DFT results

r2SCAN+rVV10 predicts that Ge2SiF8 (space group C2/m) has an effective mass mn* for electrons 6° away from [10−1] of 0.87 m0, an electron effective mass along b of 1.2 m0 and an effective mass mn* for electrons 19° away from [101] of 1.5 m0.
r2SCAN+U+rVV10 predicts that CaMn(HAsO4)2·2H2O (space group P-1, triclinic) has a shear modulus of 23.2 GPa, a modulus of elasticity in tension of 60.3 GPa, a negative ratio of transverse to axial strain of 0.30, a density of 3.18 g cm⁻³, a bulk modulus −V(∂P/∂V) of 47.5 GPa and a universal elastic anisotropy (AU) of 1.5. Experiment gives CaMn(HAsO4)2·2H2O (P-1) a density of 3.11 g/cm³ (fluckite, calculated from X-ray cell).
DFT (r2SCAN) predicts that LaPtZnGe2 (space group I-4m2, tetragonal) has a La 5d orbital occupancy per atom of 2.3, a centroid of the occupied La 5d PDOS (EF = 0) of -2.75 eV, a La 4f orbital occupancy per atom of 0.2, a centroid of the occupied La 4f PDOS (EF = 0) of -2.03 eV, a Pt 5d orbital occupancy per atom of 9.0 and a centroid of the occupied Pt 5d PDOS (EF = 0) of -3.64 eV.
r2SCAN+U+rVV10 predicts that C7H9CoNO7 (space group P-1, triclinic) has a single-crystal elastic constant C11 of 83.1 GPa, a single-crystal elastic constant C12 of 41.8 GPa, a single-crystal elastic constant C13 of 18.8 GPa, a single-crystal elastic constant C22 of 94.4 GPa, a single-crystal elastic constant C23 of 24.4 GPa and a single-crystal elastic constant C33 of 47.3 GPa.
r2SCAN+rVV10 predicts that Rb2PtSe2 (space group Immm, orthorhombic) has an electric field gradient Vzz at Rb of 3.80 ×10²¹ V/m², a (Vxx − Vyy)/Vzz at the Rb site of 0.76, a size of the Rb NMR quadrupolar coupling CQ of 12.3 MHz, a position of the highest-frequency peak in the rubidium NQR spectrum of 6.71 MHz, an electric field gradient Vzz at Se of -23.6 ×10²¹ V/m² and a (Vxx − Vyy)/Vzz at the Se site of 0.44.
DFT (r2SCAN) predicts that Lu3Pd4 (space group R-3, rhombohedral) has a Bader volume averaged over Lu sites of 14.3 Å³ and a Bader volume averaged over Pd sites of 23.0 Å³.
r2SCAN+rVV10 predicts that C6H9N3O5 (space group P-1, triclinic) has a C 2p orbital occupancy per atom of 2.3, a centroid of the occupied C 2p PDOS (E_VBM = 0) of -5.68 eV, a H 1s orbital occupancy per atom of 0.5, a centroid of the occupied H 1s PDOS (E_VBM = 0) of -6.86 eV, an O 2p orbital occupancy per atom of 4.7 and a centroid of the occupied O 2p PDOS (E_VBM = 0) of -3.72 eV.
DFT (r2SCAN) predicts that Co5Pt (space group Cmmm, orthorhombic) has a Co spin moment magnitude (with SOC) of 2.02 μB, a Pt spin moment magnitude (with SOC) of 0.37 μB and a net spin magnetic moment including spin–orbit interaction of 9.90 μB per formula unit.